Zn2BeSe3 in Cc, interstitial H by r2SCAN, against HSE06's band edges => donor energy level below the bottom of the conduction band 1.61 eV, acceptor ionization energy 1.57 eV, deepest defect level measured from the nearest band edge 1.57 eV, defect formation energy of interstitial hydrogen in the +1 charge state for EF at the top of the valence band 0.87 eV
Li8Mg3Zn3S10 in Pmm2, no. 25, P_S by r2SCAN, against HSE06's band edges => donor energy level below the bottom of the conduction band 3.28 eV, acceptor ionization energy 1.54 eV, deepest defect level measured from the nearest band edge 1.54 eV, classical capture barrier height in the configuration coordinate diagram 1.58 eV
Mg2SnSiP4 in I-4, no. 82, Al_Si by r2SCAN+rVV10, against HSE06's band edges => donor energy level below the bottom of the conduction band 2.02 eV, aluminum acceptor depth relative to the valence band edge 0.31 eV, deepest defect level measured from the nearest band edge 0.31 eV
CuSi2BN4 in Pmn21, no. 31, Fe_B by r2SCAN, against HSE06's band edges => donor energy level below the bottom of the conduction band 3.53 eV, acceptor ionization energy 2.24 eV, deepest defect level measured from the nearest band edge 1.86 eV
HgBe7Te8 in F-43m, no. 216, H_i by r2SCAN+rVV10, against HSE06's band edges => donor energy level below the bottom of the conduction band 1.40 eV, acceptor ionization energy 0.55 eV, deepest defect level measured from the nearest band edge 0.55 eV, defect formation energy of interstitial hydrogen in the +1 charge state for EF at the top of the valence band 1.65 eV
HgSi2O4 in R-3m, no. 166, H_i by r2SCAN+rVV10, against HSE06's band edges (remark: relaxed again to a c axis 24% shorter than its try's) => donor energy level below the bottom of the conduction band 1.37 eV, acceptor ionization energy 0.23 eV, deepest defect level measured from the nearest band edge 0.23 eV, defect formation energy of interstitial hydrogen in the +1 charge state for EF at the top of the valence band 1.87 eV
LaYAl2O6 in Pmn21, no. 31, Cu_i by r2SCAN, against HSE06's band edges => donor energy level below the bottom of the conduction band 1.08 eV, acceptor ionization energy 5.59 eV, deepest defect level measured from the nearest band edge 2.01 eV
AgCu3TiTe4 in P-43m, interstitial H by r2SCAN, against HSE06's band edges => donor energy level below the bottom of the conduction band 1.07 eV, acceptor ionization energy 1.04 eV, deepest defect level measured from the nearest band edge 0.70 eV
Cu2BeSiTe4 in Pmn21, no. 31, H_i by r2SCAN+rVV10, against HSE06's band edges => donor energy level below the bottom of the conduction band 0.85 eV, defect formation energy of interstitial hydrogen in the +1 charge state for EF at the top of the valence band 1.79 eV
InGa2Te3 in C2/m, no. 12, Cd_In by r2SCAN+rVV10, against HSE06's band edges => donor energy level below the bottom of the conduction band 1.64 eV, acceptor ionization energy 0.32 eV, deepest defect level measured from the nearest band edge 0.32 eV, classical capture barrier height in the configuration coordinate diagram 2.57 eV
AgHg2BS4 in Pmn21, no. 31, H_i by r2SCAN, against HSE06's band edges => donor energy level below the bottom of the conduction band 0.11 eV, deepest defect level measured from the nearest band edge 0.11 eV, acceptor ionization energy 1.53 eV, defect formation energy of interstitial hydrogen in the +1 charge state for EF at the top of the valence band -0.04 eV
CaMg3Se4 in P-3m1, As on Se's site by r2SCAN, against HSE06's band edges => donor energy level below the bottom of the conduction band 2.57 eV, dopant acceptor level above the VBM 0.90 eV, deepest defect level measured from the nearest band edge 0.90 eV
YP3O9 in C2221, interstitial Cu by r2SCAN, against HSE06's band edges => donor energy level below the bottom of the conduction band 3.37 eV, acceptor ionization energy 4.24 eV, deepest defect level measured from the nearest band edge 3.37 eV
ZnIr2S4 in Fd-3m, no. 227, H_i by r2SCAN, against HSE06's band edges => donor energy level below the bottom of the conduction band 1.11 eV, acceptor ionization energy 1.02 eV, deepest defect level measured from the nearest band edge 1.02 eV
TlYTeSe in R3m, no. 160, H_i by r2SCAN, against HSE06's band edges => donor energy level below the bottom of the conduction band 1.37 eV, acceptor ionization energy 0.14 eV, deepest defect level measured from the nearest band edge 0.14 eV, E_f(H_i⁺) at the VBM referenced to H2(g) 1.64 eV
InAlSiTe4 in I222, interstitial H by r2SCAN+rVV10, against HSE06's band edges => donor energy level below the bottom of the conduction band 0.81 eV, acceptor ionization energy 1.02 eV, deepest defect level measured from the nearest band edge 0.78 eV, defect formation energy of interstitial hydrogen in the +1 charge state for EF at the top of the valence band 0.85 eV